DFT results

DFT (PBEsol) run on single Mo atom adsorbed at an A-type, square-microfaceted step of Pt(111) (remark: the adatom is metastable, as it's lower once it enters or rearranges the surface; functionals disagree on its spin) finished: first-neighbor distance to Pt at the foot of the step = 2.45 Å, q_Bader at the step foot = 1.07 e, magnitude of the Hirshfeld spin moment at the step's foot = 0.00 μ_B